Calculated properties

* adsorbed SiH2F on Mo(321): rev-vdW-DF2 nearest surface Mo distance from adsorbate Si 2.52 Å, nearest surface Mo distance from adsorbate H 1.86 Å, intra-adsorbate F–Si bond length 1.64 Å, intra-adsorbate Si–H bond length 1.69 Å